Simulation summary

Y2FeCoGe4 (yttrium iron cobalt germanide) in C2, +0.75% isotropic strain within the (001) plane by PBEsol => density of states within about 0.4 eV of the Fermi energy 0.732 states/eV per atom, E_strain 0.884 meV/atom, mean in-plane stress σ∥ (positive = tensile) 1.094 GPa
LaIrSi (lanthanum iridium silicide) in P213, P = 0.5 GPa by revTPSS => density of states within about 0.4 eV of the Fermi energy 0.400 states/eV per atom
Mn-Pd compound Mn3Pd5 in P2/m by HSE06 => density of states within about 0.4 eV of the Fermi energy 0.254 states/eV per atom, maximum site-projected spin moment 4.405 μB [experimental value: Mn3Pd5 (orthorhombic, Cmmm): ordered moment 3.4 μB (powder, for Mn, other of two inequivalent Mn sites, neutron diffraction)]
PdPt3Se8 (palladium platinum selenide) in R-3, +2.4% isotropic strain within the (0001) plane by PBEsol => density of states within about 0.4 eV of the Fermi energy 0.608 states/eV per atom, E_strain 9.869 meV/atom, mean in-plane stress σ∥ (positive = tensile) 3.273 GPa
Ir-Cu-Al compound Ir3CuAl4 in I4/mmm, I4/mmm configuration, 50% heteroatomic pairs by TASK => density of states within about 0.4 eV of the Fermi energy 0.219 states/eV per atom
Fe-Co-Ni compound FeCoNi14 in Amm2 by r2SCAN+rVV10 => density of states within about 0.4 eV of the Fermi energy 1.062 states/eV per atom, near-EF spin polarization -74.14 %, maximum site-projected spin moment 3.106 μB
Cu-Ir-Zn compound Cu3IrZn8 in Pm-3m by HSE06 => density of states within about 0.4 eV of the Fermi energy 0.321 states/eV per atom
NbPt4S6Se4 in P3m1, +0.8% [11-20] uniaxial strain by HSE06 => density of states within about 0.4 eV of the Fermi energy 0.130 states/eV per atom
Hf-Pd-Fe-Ga compound HfPdFeGa in I-4m2, applied [001]–[110] shear of +1.2% by r2SCAN => density of states within about 0.4 eV of the Fermi energy 0.587 states/eV per atom, maximum site-projected spin moment 2.047 μB, E_strain 0.499 meV/atom, stress in shear 0.924 GPa
CoGaGe (cobalt gallium germanide) in Pnma, -1.5% isotropic strain within the (001) plane by BEEF-vdW => density of states within about 0.4 eV of the Fermi energy 0.631 states/eV per atom, E_strain 3.544 meV/atom, mean in-plane stress σ∥ (positive = tensile) -2.279 GPa
ZrTiWTe6 (zirconium titanium tungsten telluride) in P-31c by LDA => density of states within about 0.4 eV of the Fermi energy 0.618 states/eV per atom
RaSrCaFeS6 in F-43m, moments aligned ferromagnetically by optB88-vdW => density of states within about 0.4 eV of the Fermi energy 0.820 states/eV per atom, near-EF spin polarization -37.18 %, maximum site-projected spin moment 1.900 μB
Nb3Ir4Ge4 (niobium iridium germanide) in Immm by PBEsol => density of states within about 0.4 eV of the Fermi energy 0.548 states/eV per atom
Ir2Bi5O12 (iridium bismuth oxide) in C2/m by LDA => density of states within about 0.4 eV of the Fermi energy 0.324 states/eV per atom
Ru-Mo-Al-Co compound Ru2MoAl7Co in Cm by HISS => density of states within about 0.4 eV of the Fermi energy 0.136 states/eV per atom, near-EF spin polarization -5.17 %, maximum site-projected spin moment 1.865 μB
Ru-Ni-Cu-Al compound RuNiCu9Al in P3m1 by BLYP => density of states within about 0.4 eV of the Fermi energy 0.600 states/eV per atom
ZrCo6Si6 (zirconium cobalt silicide) in P6/mmm, applied [1-100]–[0001] shear of +2.25% by PBEsol => density of states within about 0.4 eV of the Fermi energy 0.643 states/eV per atom, E_strain 2.373 meV/atom, stress in shear 2.877 GPa
Ba4CuAgAu2O8 in I4/mmm, at 2.5 GPa by vdW-DF (remark: doubtful: the average over energy may be far from the value at the Fermi level itself, and can even change the other way) => density of states within about 0.4 eV of the Fermi energy 0.672 states/eV per atom
ε-cobalt metal in P4132, -2.4% isotropic strain within the (001) plane by PBEsol => density of states within about 0.4 eV of the Fermi energy 1.042 states/eV per atom, near-EF spin polarization -61.08 %, maximum site-projected spin moment 1.695 μB, E_strain 14.24 meV/atom, mean in-plane stress σ∥ (positive = tensile) -9.279 GPa [experimental value: unstrained Co (P63/mmc): ordered moment 1.72 μB (for Co, 0 K, neutron diffraction)]
Au6Mn5 in Immm by OFR2 => density of states within about 0.4 eV of the Fermi energy 0.483 states/eV per atom, near-EF spin polarization 1.46 %, maximum site-projected spin moment 3.913 μB
BaFeNiP2 (barium iron nickel phosphide) in F222 by r2SCAN => density of states within about 0.4 eV of the Fermi energy 0.513 states/eV per atom, isotropic shear modulus μ (Hill approximation) 45.92 GPa, E_Hill 114.6 GPa, maximum site-projected spin moment 2.339 μB, ν (Hill average) 0.248, polycrystalline longitudinal elastic wave velocity vl 4.949 km/s
NbMoCo in Cm by MS1 => density of states within about 0.4 eV of the Fermi energy 0.962 states/eV per atom
Y3Rh2ZnAu2 in Ama2, +3% shear strain between [100] and [001] by vdW-DF-C09 => density of states within about 0.4 eV of the Fermi energy 0.594 states/eV per atom
GeSi12C in R3m, +1.5% isotropic strain within the (0001) plane by SCAN+rVV10 => density of states within about 0.4 eV of the Fermi energy 0.044 states/eV per atom
C18H12AuS12 in P-1 by N12 => density of states within about 0.4 eV of the Fermi energy 0.132 states/eV per atom
L12 Ni3Ge, P = 9 GPa by MS-B86bl => density of states within about 0.4 eV of the Fermi energy 0.598 states/eV per atom
InGaAlTe4 in I-4 by PBEsol => density of states within about 0.4 eV of the Fermi energy 0.255 states/eV per atom
TiCuAgF8 (titanium copper silver fluoride) in P3m1, P = 16 GPa by r2SCAN (remark: doubtful) => density of states within about 0.4 eV of the Fermi energy 0.102 states/eV per atom, maximum site-projected spin moment 0.823 μB
Mg-Ni-Ga compound MgNi2Ga in Fm-3m by optB86b-vdW => density of states within about 0.4 eV of the Fermi energy 0.568 states/eV per atom
Ca3Fe2O4Cl2 in I4/mmm by BEEF-vdW => density of states within about 0.4 eV of the Fermi energy 0.326 states/eV per atom, near-EF spin polarization -63.11 %, maximum site-projected spin moment 3.049 μB
CuAsTe in Pbcn, at the lattice parameters of CuAsSe by TM => density of states within about 0.4 eV of the Fermi energy 0.236 states/eV per atom
Ta3Nb4C2N5 in R3m by PBEsol => density of states within about 0.4 eV of the Fermi energy 0.389 states/eV per atom